DFT results

According to scalar-relativistic r²SCAN, a pair of neutral Ti and In atoms in vacuum (pair potential normalized to the Coulomb repulsion of the bare nuclei, lowest electronic state obtained) (remark: not checked against measurements) has a Coulomb screening factor for atoms 0.25 Å apart of 0.177, a Coulomb screening factor for atoms 0.3 Å apart of 0.138, a Coulomb screening factor for atoms 0.35 Å apart of 0.109, a Coulomb screening factor for atoms 0.4 Å apart of 0.0871, a Coulomb screening factor for atoms 0.45 Å apart of 0.0708 and a Coulomb screening factor for atoms 0.5 Å apart of 0.0585.